{"formula": "tetragonal ScAlN2", "sg": "P4/mmm", "xc": "PBEsol", "computed minimum direct band gap [eV]": 0.599}
{"formula": "orthorhombic NbTi3C4", "sg": "Pmmm", "case": "-2.4% (001) biaxial strain", "xc": "PET-OMAD-S (machine-learned potential)", "strain energy Es [meV/atom]": 20.34, "mean in-plane stress (negative in compression) [GPa]": -13.98}
{"formula": "HfZr2TiO8", "sg": "Amm2", "xc": "PBEsol", "lattice parameter a [Å]": 3.530, "lattice parameter b [Å]": 7.049, "lattice parameter c [Å]": 10.32, "ρ [g/cc]": 6.941, "mean nearest-neighbour distance [Å]": 2.005}
{"formula": "cubic KMoIn2F6", "sg": "Fm-3m", "xc": "MACE-MPA-0 (machine-learned potential)", "remark": "without LO-TO splitting", "ω_max(Γ) [1/cm]": 508}
{"formula": "rhombohedral MnHfO3", "sg": "R3c", "xc": "SevenNet-l3i5 (machine-learned potential)", "lowest optical phonon frequency at Γ (imaginary shown as negative) [1/cm]": 117.8}
{"formula": "cubic CaMgRb2F6", "sg": "Fm-3m", "case": "-1% uniaxial deformation along [001]", "xc": "HSE06@PBE", "computed bandgap energy [eV]": 8.95}
{"formula": "monoclinic Cd2WMoO8", "sg": "P2", "xc": "MACE-MPA-0 (machine-learned potential)", "atomic volume [Å³/atom]": 13.3}
{"formula": "orthorhombic TiNiGeSi", "sg": "Pmn21", "case": "+2.25% [001]/[100] shear strain", "xc": "PBE", "computed bandgap energy [eV]": 0.00}
{"formula": "rhombohedral Ni3SO6", "sg": "R3", "xc": "r²SCAN+rVV10", "remark": "not the ground state", "magnetization M [μ_B/atom]": 0.60}
{"formula": "cubic Sn3N4", "sg": "I-43d", "xc": "HSE06@PBE", "computed bandgap energy [eV]": 0.62, "measured": "Sn3N4 (γ, spinel, Fd-3m): band gap = 1.55 eV"}
{"formula": "monoclinic Na2TaNbO6", "sg": "Pm", "xc": "PBEsol", "mean distance between the sodium site and the 12 closest atoms [Å]": 2.800}
{"formula": "hexagonal PtSe2", "sg": "P63/mmc", "xc": "MACE-MPA-0 (machine-learned potential)", "remark": "doubtful: it includes the strain energy of another functional's geometry", "energy relative to the 1T phase [meV/atom]": 358.5}
{"formula": "GeTe", "case": "atomically thin sheet", "xc": "r²SCAN", "valence band maximum below the vacuum level [eV]": 4.33}
{"formula": "orthorhombic CoNiB2", "sg": "Amm2", "case": "+3% (001) biaxial strain", "xc": "PBEsol", "atomic volume [Å³/atom]": 8.0}
{"formula": "cubic double perovskite Ba2ZnWO6", "case": "+2.4% uniaxial deformation along [110]", "xc": "PBEsol", "mean clamped-ion dielectric constant": 4.988, "direction-averaged n(0)": 2.233}
{"formula": "AlBN2", "sg": "Amm2", "case": "at 4 GPa", "xc": "r²SCAN0", "computed bandgap energy [eV]": 4.27}